When CdPb$_{3}$Zr$_{5}$ (P6$_{3}$/mcm, hexagonal) is calculated with DFT (r2SCAN), the cell volume per atom is 22.7 Å³ per atom.
When O$_{4}$TeZn (Pbcn, orthorhombic) is calculated with DFT (r2SCAN), the cell volume per atom is 11.4 Å³ per atom.
We ran DFT (r2SCAN) on BaGa$_{2}$Se$_{2}$Te$_{2}$ (Cccm, orthorhombic) and found that its lattice contribution to the thermal conductivity at room temperature, maximized over direction (Boltzmann equation, r2SCAN functional) is 2.29 W/(m·K).
We ran DFT (r2SCAN) on Ba$_{7}$Bi$_{3}$O$_{2}$ (103) (I4/mmm, tetragonal) and found that its work function φ is 2.09 eV.
We ran DFT (r2SCAN) on Co$_{2}$InU$_{2}$ (P4/mbm, tetragonal) and found that its bulk modulus K is 90 GPa.
When the (10-11) surface of SrGa2Sb2O7 (R32) is calculated with DFT (r2SCAN), the surface formation energy is 0.80 J/m2.
When HgSSeZn (R3m, rhombohedral) is calculated with DFT (r2SCAN), the lattice contribution to the thermal conductivity at room temperature, maximized over direction (Boltzmann equation, r2SCAN functional) is 2.43 W/(m·K).
We ran DFT (r2SCAN) on AgAsBa (10$\bar{1}$2) (P6$_{3}$/mmc, hexagonal) and found that its ionization energy is 3.18 eV.
We ran r²SCAN+U on NiO$_{2}$ (R$\bar{3}$m, rhombohedral) and found that its density is 4.89 g/cm³ and its ΔE vs. competing phases is 144 meV per atom.
We ran DFT (r2SCAN) on Ga2AlN3 (Cmc21) (temperature: 300, grain: 20) and found that its lattice contribution to the thermal conductivity at room temperature, maximized over direction (Boltzmann equation, r2SCAN functional) is 123.09 W/(m·K), its directionally averaged lattice thermal conductivity κ$_{l}$ at room temperature for a monoisotopic composition (Peierls–Boltzmann equation, r2SCAN) is 125.27 W/(m·K), its τ$_{4ph}$⁻¹/τ$_{tot}$⁻¹ for heat-carrying modes (r2SCAN-BTE, T = 300 K) is 2.5 %, its phonon mean free path at 50% cumulative lattice thermal conductivity at room temperature (BTE, r2SCAN) is 647.5 nm, its a-axis lattice thermal conductivity at room temperature (r2SCAN, phonon BTE) is 111.56 W/(m·K) and its κ$_{lat}$,b (300 K, BTE, r2SCAN) is 120.15 W/(m·K).
We ran DFT (r2SCAN) on O$_{5}$Sc$_{2}$Ti (Amm2, orthorhombic) and found that its r2SCAN-calculated ε$_{inf}$ is 4.40.
When Sc3AsSe2 (P-3m1) is calculated with DFT (r2SCAN), the Fermi-surface variation of the superconducting energy gap Δ calculated with r2SCAN is 64 %, the ξ$_{0}$ (clean limit, r2SCAN) is 506 nm, the λ$_{L}$ (clean limit, r2SCAN) is 48 nm, the λ⟨ω²⟩ (r2SCAN) is 181 meV² and the logarithmic moment ω$_{log}$ of the Eliashberg spectral function at the r2SCAN level is 17.0 meV.